Simulation summary

Calculations on the (0 0 1) face of Zr3B4 in Immm, orthorhombic with BEEF-vdW, on RPBE's structures yield an energy of adsorption Ead of hydrogen at the BEEF-vdW level of -0.72 eV, an adsorption energy ΔE_ads of OH calculated with the BEEF-vdW functional of -2.06 eV and a ΔΔE_ads(H − OH) from DFT with BEEF-vdW of 1.34 eV. With BEEF-vdW, on RPBE's structures, we obtain for the (130) surface of Ti3CuO in Cmcm an energy of adsorption Ead of hydrogen at the BEEF-vdW level of -0.87 eV. Calculations on the (0001) surface of Zr3ON in R-3 with BEEF-vdW, on RPBE's structures yield an energy of adsorption Ead of hydrogen at the BEEF-vdW level of -0.91 eV. Calculations on the (1 1 0) face of Ta4BTe8 in Pbam, orthorhombic with BEEF-vdW, on RPBE's structures (remark: relaxed again to an a axis 9% longer than its try's) yield an energy of adsorption Ead of hydrogen at the BEEF-vdW level of 0.00 eV, an energy of adsorption Ead of sulfur at the BEEF-vdW level of 0.04 eV and a ΔE_H* − ΔE_S* from BEEF-vdW of -0.04 eV. Calculations on the (111) surface of Hf2AlSi in Amm2 with BEEF-vdW, on RPBE's structures yield an energy of adsorption Ead of hydrogen at the BEEF-vdW level of -0.68 eV. With BEEF-vdW, on RPBE's structures, we obtain for the (10-10) face of Ta9Ni2S6 in P-62m, hexagonal an energy of adsorption Ead of hydrogen at the BEEF-vdW level of -0.98 eV. With BEEF-vdW, on RPBE's structures, we obtain for the (110) surface of Co2FeGa in Fm-3m (slab: large) an energy of adsorption Ead of hydrogen at the BEEF-vdW level of -0.57 eV, an energy of adsorption Ead of chlorine at the BEEF-vdW level of -1.65 eV and a ΔE_H* − ΔE_Cl* from BEEF-vdW of 1.08 eV. With BEEF-vdW, on RPBE's structures, we obtain for the (1 0 0) face of RhNiY3 in P21/m, monoclinic an energy of adsorption Ead of hydrogen at the BEEF-vdW level of -0.70 eV, an adsorption energy ΔE_ads of CO calculated with the BEEF-vdW functional of -1.95 eV and a ΔΔE_ads(H − CO) from DFT with BEEF-vdW of 1.25 eV. Calculations on the (001) surface of Zr2Be2Zn in P4/mbm (slab: large) with BEEF-vdW, on RPBE's structures yield an energy of adsorption Ead of hydrogen at the BEEF-vdW level of -1.17 eV. With BEEF-vdW, on RPBE's structures, we obtain for the (0 2 1) face of Ga3Ni4Y2 in Cmce, orthorhombic an energy of adsorption Ead of hydrogen at the BEEF-vdW level of -0.63 eV, an adsorption energy ΔE_ads of CO calculated with the BEEF-vdW functional of -1.82 eV and a ΔΔE_ads(H − CO) from DFT with BEEF-vdW of 1.19 eV. With BEEF-vdW, on RPBE's structures, we obtain for the (1 1 2) face of Pd6HfPr in P4/mmm, tetragonal (slab: large) an energy of adsorption Ead of hydrogen at the BEEF-vdW level of -0.50 eV, an energy of adsorption Ead of nitrogen at the BEEF-vdW level of 0.72 eV and a ΔE_H* − ΔE_N* from BEEF-vdW of -1.212 eV. Calculations on the (100) surface of Ti4CO5 in C2 (slab: large) with BEEF-vdW, on RPBE's structures yield an energy of adsorption Ead of hydrogen at the BEEF-vdW level of 0.21 eV. With BEEF-vdW, on RPBE's structures, we obtain for the (10-11) face of NiMn3Zr2 in R-3m, rhombohedral an energy of adsorption Ead of hydrogen at the BEEF-vdW level of -0.65 eV, an energy of adsorption Ead of nitrogen at the BEEF-vdW level of -1.99 eV and a ΔE_H* − ΔE_N* from BEEF-vdW of 1.34 eV. Calculations on the (2 1 1) face of Cr3Si-type HgZr3 with BEEF-vdW, on RPBE's structures yield an energy of adsorption Ead of hydrogen at the BEEF-vdW level of -1.00 eV. Calculations on the (001) surface of ε-Cu3Sn in Pmmn with BEEF-vdW, on RPBE's structures yield an energy of adsorption Ead of hydrogen at the BEEF-vdW level of 0.00 eV. With BEEF-vdW, on RPBE's structures, we obtain for the (130) surface of Zr3PbN in Cmcm an energy of adsorption Ead of hydrogen at the BEEF-vdW level of -1.20 eV.